DFT results

revPBE gives As substituting for Li in Pd3Li (space group Pm-3m) (1 in 8) a density of states N(E) averaged over approximately E_F ± 0.4 eV of 0.831 states/eV per atom. PBE predicts that a sheet of Hf2Te3S3 has a density of states N(E) averaged over approximately E_F ± 0.4 eV of 0.194 states/eV per atom. WC predicts that tetragonal ZnNi3Fe2 (space group P4/mmm) has a density of states N(E) averaged over approximately E_F ± 0.4 eV of 1.264 states/eV per atom, a DOS spin polarization near E_F of -11.67 % and a largest on-site spin moment of 2.595 Bohr magnetons. MS2 predicts that Ti2CN (space group R-3m) has a density of states N(E) averaged over approximately E_F ± 0.4 eV of 0.299 states/eV per atom.